{"formula": "HfTiSi", "sg": "P4/nmm", "xc": "GGA-PBEsol", "elastic stiffness constant C33 [GPa]": 314.3, "elastic stiffness constant C44 [GPa]": 94.94, "isotropic Poisson ratio (VRH)": 0.293}
{"formula": "NiZr3", "sg": "P4/mmm, tetragonal", "xc": "r²SCAN", "(ρλ)_ab [10⁻¹⁶ Ω m²]": 12.49, "ρλ along the c-axis [10⁻¹⁶ Ω m²]": 12.45}
{"formula": "ordered Mg0.5Cd0.5O", "sg": "R3m, rhombohedral", "case": "at 4 GPa", "xc": "GGA-PBEsol", "lowest zone-center optical phonon frequency (negative if imaginary) [cm^-1]": 75.10}
{"formula": "KNa2Sb", "sg": "Fm-3m, cubic", "case": "+0.8% biaxial strain in the (001) plane", "xc": "GW (G₀W₀@PBE)", "calculated direct band gap [eV]": 1.523, "expt.": "KNa2Sb (cubic, Fm-3m): band gap 1.0 eV (p-type photocathode)"}
{"formula": "BPd2", "sg": "I4/mcm, tetragonal", "xc": "HSE", "calculated E_g [eV]": 0.00}
{"formula": "ordered GaAs0.8Sb0.2", "sg": "Imm2, orthorhombic", "xc": "GGA-PBEsol", "remark": "without LO-TO splitting", "highest-frequency Γ mode without LO–TO splitting [cm^-1]": 260}
{"formula": "LiScAuTl", "sg": "F-43m", "xc": "TASK", "calculated E_g [eV]": 0.38}
{"formula": "CdPb4STe4", "sg": "R-3m, rhombohedral", "xc": "vdW-DF", "remark": "doubtful: it includes the strain energy of another functional's geometry", "E_form [eV per atom]": -0.42}
{"formula": "SrCaSc2P2O2", "sg": "Pm", "xc": "LDA", "electron band mass [m0]": 1.02}
{"formula": "3R-molybdenum(IV) selenide", "case": "-1.2% biaxial strain in the (0001) plane", "xc": "HSE06+D3(BJ)", "calculated direct band gap [eV]": 2.072, "expt.": "unstrained MoSe2 (P63/mmc): smallest direct gap 1.42 eV (bulk)"}
{"formula": "RbNaHgF6", "sg": "P312", "xc": "HISS+SOC", "volume per atom [Å3/atom]": 19.5}
{"formula": "Al2STe2", "sg": "Imm2, orthorhombic", "xc": "r²SCAN", "ε(0)": 8.5}
{"formula": "ordered Hf0.75Ti0.25S2", "sg": "R-3m, rhombohedral", "xc": "GGA-PBEsol", "volume per atom [Å3/atom]": 21.2}
{"formula": "Cr3S3Se3V", "sg": "P1, triclinic", "xc": "MACE-MPA-0 (machine-learned potential)", "remark": "not the ground state", "speed of sound (shear waves, polycrystal) [km/s]": 2.971, "θ_D from the mean sound velocity [K]": 366.7}
{"formula": "Br2H4O2Zn", "sg": "C2/m, monoclinic", "xc": "HISS", "calculated E_g [eV]": 5.25}
{"formula": "Al2InN4Sc", "sg": "P2/m, monoclinic", "case": "+2% biaxial strain in the (001) plane, other dimensions held", "xc": "r²SCAN", "calculated E_g [eV]": 2.27}
{"formula": "Hf4ON", "sg": "Cmmm", "case": "on the lattice of Hf4CN", "xc": "HSE", "density of states N(E) averaged over approximately E_F ± 0.2 eV [states/eV per atom]": 0.333}
{"formula": "AsPRu", "sg": "Pmn21, orthorhombic", "case": "+1% biaxial strain in the (001) plane", "xc": "PBEsol on HSE06 bands with spin–orbit coupling", "orientation-averaged electron mobility at 300 K [cm²/(V s)]": 108.2, "electron mobility μ_n (avg. in strained plane, T = 300 K) [cm²/(V s)]": 135.4, "cross-plane electron mobility (normal to the strained plane, 300 K) [cm²/(V s)]": 53.84}
{"formula": "zinc-blende beryllium monosulfide", "sg": "F-43m, cubic", "case": "-1% biaxial strain in the (110) plane", "xc": "PET-OMat-S (machine-learned potential)", "volume per atom [Å3/atom]": 14.3}
{"formula": "BaCu2Ge2La", "sg": "P-3m1, trigonal", "xc": "LDA", "volume per atom [Å3/atom]": 22.5}
{"formula": "CdCu2SeSiTe3", "sg": "Cm, monoclinic", "xc": "BEEF-vdW", "volume per atom [Å3/atom]": 28.0}
{"formula": "TaTiZn4", "sg": "P4/mmm, tetragonal", "xc": "HSE", "lowest zone-center optical phonon frequency (negative if imaginary) [cm^-1]": 83.76}
{"formula": "OSc2Zr", "sg": "Cmmm, orthorhombic", "xc": "SevenNet-0 (machine-learned potential)", "remark": "doubtful: it relaxed to a cell whose proportions differ from the given one's by over 8%", "lowest zone-center optical phonon frequency (negative if imaginary) [cm^-1]": 125.2}
{"formula": "LaCuOSe", "sg": "P4/nmm", "xc": "DD-RSH-CAM+SOC", "calculated direct band gap [eV]": 3.223, "expt.": "band gap 2.8 eV (ZrCuSiAs type)"}